## gaseous PtH(CH3)2Cl(CO)
ωB97X-D3(BJ) results
remark: a species has a lower, rearranged form
electric dipole moment: 4.58 D

## baddeleyite (zirconium(IV) oxide), Pb(Zr) defect, in its lowest form at each charge
DD-r2SCAN results
remark: not checked against measurements
algebraically smallest eigenvalue of Pij, the elastic dipole tensor, in the -2 charge state with EF at the valence-band edge (positive if the crystal expands): 13.5 eV
intermediate principal component of the defect elastic dipole in charge state -2, Fermi energy at the valence-band maximum, positive for a defect that expands the host: 21.0 eV
highest elastic dipole principal value for the defect with charge -2, Fermi level at the top of the valence band (expansion positive): 28.3 eV

## (101) surface of α-cristobalite SiO2 with a single-silanol density of 4.9 nm⁻², C atom (in C12H14Hf; bonded to 3 H and C; one of 2 alike) of the adsorbed product of the step O-Hf(MeCp)2(OMe)* + H → O-Hf(MeCp)2* + MeOH (earlier: Hf(MeCp)2Me(OMe) binds at O-H and loses Me as CH4), coverage 0.61 per nm²
r2SCAN ΔSCF on r2SCAN+rVV10 geometries results
remark: its lab check passed, but had no case like this; the product may have lower forms
carbon 1s ionisation energy referred to the adsorbate-free surface's vacuum level after calibration against a single measured line: 290.20 eV

## gas-phase dissociative electron attachment e⁻ + SnH2Et → SnHEt + H⁻
PBE0-D3(BJ)//ωB97X-D3(BJ) results
remark: not checked against measurements
reaction threshold energy from thermochemistry at 0 K: 1.43 eV